{"formula": "Mg4Ba4As3PO2", "sg": "Amm2", "xc": "DFT-LDA", "remark": "doubtful: it includes the strain energy of another functional's geometry", "energy of mixing from Ba2Mg2As2O and Ba2Mg2P2O in the I4/mmm structure [meV/atom]": 1.836}